Simulation summary

NiAs-type magnesium selenide, hole transport by r2SCAN+SOC → Seebeck coefficient at 900 K (doping 1e+18 per cm³) 723 μV/K, Seebeck coefficient at 900 K (doping 1e+19 per cm³) 525 μV/K, Seebeck coefficient at 900 K (doping 1e+20 per cm³) 331 μV/K, Seebeck coefficient at 900 K (doping 1e+21 per cm³) 157 μV/K
Ba2Ca2BiPO (I4mm), electrons by HSE06+SOC → Seebeck coefficient at 900 K (doping 1e+18 per cm³) -56 μV/K, Seebeck coefficient at 900 K (doping 1e+19 per cm³) -235 μV/K, Seebeck coefficient at 900 K (doping 1e+20 per cm³) -132 μV/K
orthorhombic CuVO<sub>4</sub> (Imma), hole transport by HSE06+SOC → Seebeck coefficient at 900 K (doping 1e+18 per cm³) 766 μV/K, Seebeck coefficient at 900 K (doping 1e+19 per cm³) 568 μV/K, Seebeck coefficient at 900 K (doping 1e+20 per cm³) 371 μV/K, Seebeck coefficient at 900 K (doping 1e+21 per cm³) 187 μV/K
rhombohedral diarsenic triselenide (R-3m), hole transport by r2SCAN+SOC (remark: The undoped crystal's own electrons and holes change the coefficient by 10 μV/K or more up to 10¹⁸ per cm³ at 600 K and up to 10¹⁹ at 900 K, and the second set's often at heavier doping and lower temperature too. Those values, of which some even have their sign reversed, hang on the gap, and on giving electrons and holes the same relaxation time. r2SCAN usually makes a gap too narrow. HSE06 gives these bands a gap of 0.74 eV) → Seebeck coefficient at 900 K (doping 1e+18 per cm³) -35 μV/K, Seebeck coefficient at 900 K (doping 1e+19 per cm³) 288 μV/K, Seebeck coefficient at 900 K (doping 1e+20 per cm³) 314 μV/K, Seebeck coefficient at 900 K (doping 1e+21 per cm³) 139 μV/K
α-Bi(SeO<sub>3</sub>)Cl, hole transport by HSE06+SOC (remark: The holes are so heavy that they may hop rather than move in bands, which the calculation assumes) → Seebeck coefficient at 900 K (doping 1e+18 per cm³) 815 μV/K, Seebeck coefficient at 900 K (doping 1e+19 per cm³) 617 μV/K, Seebeck coefficient at 900 K (doping 1e+20 per cm³) 418 μV/K, Seebeck coefficient at 900 K (doping 1e+21 per cm³) 221 μV/K
orthorhombic Ba<sub>3</sub>P<sub>4</sub> (Fdd2), hole transport by r2SCAN+SOC (remark: The undoped crystal's own electrons and holes change the coefficient by 10 μV/K or more up to 10¹⁸ per cm³ at 600 K and up to 10¹⁹ at 900 K, and the second set's often at heavier doping and lower temperature too. Those values, of which some even have their sign reversed, hang on the gap, and on giving electrons and holes the same relaxation time. r2SCAN usually makes a gap too narrow. HSE06 gives these bands a gap of 1.09 eV) → Seebeck coefficient at 900 K (doping 1e+18 per cm³) -108 μV/K, Seebeck coefficient at 900 K (doping 1e+19 per cm³) 364 μV/K, Seebeck coefficient at 900 K (doping 1e+20 per cm³) 305 μV/K, Seebeck coefficient at 900 K (doping 1e+21 per cm³) 147 μV/K
chalcopyrite CuAlS2 (I-42d), electrons by r2SCAN+SOC → Seebeck coefficient at 900 K (doping 1e+18 per cm³) -630 μV/K, Seebeck coefficient at 900 K (doping 1e+19 per cm³) -434 μV/K, Seebeck coefficient at 900 K (doping 1e+20 per cm³) -248 μV/K, Seebeck coefficient at 900 K (doping 1e+21 per cm³) -100 μV/K
monoclinic FePS (P2<sub>1</sub>/c), hole transport by r2SCAN+SOC (remark: The undoped crystal's own electrons and holes change the coefficient by 10 μV/K or more up to 10¹⁹ per cm³ at 600 K and up to 10²⁰ at 900 K, and the second set's often at heavier doping and lower temperature too. Those values, of which some even have their sign reversed, hang on the gap, and on giving electrons and holes the same relaxation time. r2SCAN usually makes a gap too narrow) → Seebeck coefficient at 900 K (doping 1e+18 per cm³) -51 μV/K, Seebeck coefficient at 900 K (doping 1e+19 per cm³) 84 μV/K, Seebeck coefficient at 900 K (doping 1e+20 per cm³) 407 μV/K, Seebeck coefficient at 900 K (doping 1e+21 per cm³) 248 μV/K
monoclinic bismuth orthoborate (P2<sub>1</sub>/c), n-type conduction by r2SCAN+SOC → Seebeck coefficient at 900 K (doping 1e+18 per cm³) -818 μV/K, Seebeck coefficient at 900 K (doping 1e+19 per cm³) -620 μV/K, Seebeck coefficient at 900 K (doping 1e+20 per cm³) -421 μV/K, Seebeck coefficient at 900 K (doping 1e+21 per cm³) -221 μV/K
Ca3BiP (Pnma), electrons by r2SCAN+SOC → Seebeck coefficient at 900 K (doping 1e+18 per cm³) -635 μV/K, Seebeck coefficient at 900 K (doping 1e+19 per cm³) -446 μV/K, Seebeck coefficient at 900 K (doping 1e+20 per cm³) -257 μV/K, Seebeck coefficient at 900 K (doping 1e+21 per cm³) -109 μV/K
monoclinic barium zinc divanadate (P2<sub>1</sub>/c), hole transport by r2SCAN+SOC (remark: The holes are so heavy that they may hop rather than move in bands, which the calculation assumes) → Seebeck coefficient at 900 K (doping 1e+18 per cm³) 792 μV/K, Seebeck coefficient at 900 K (doping 1e+19 per cm³) 594 μV/K, Seebeck coefficient at 900 K (doping 1e+20 per cm³) 395 μV/K, Seebeck coefficient at 900 K (doping 1e+21 per cm³) 198 μV/K
trigonal AgTaTeO<sub>6</sub> (P-31c), hole transport by HSE06+SOC → Seebeck coefficient at 900 K (doping 1e+18 per cm³) 810 μV/K, Seebeck coefficient at 900 K (doping 1e+19 per cm³) 612 μV/K, Seebeck coefficient at 900 K (doping 1e+20 per cm³) 413 μV/K, Seebeck coefficient at 900 K (doping 1e+21 per cm³) 217 μV/K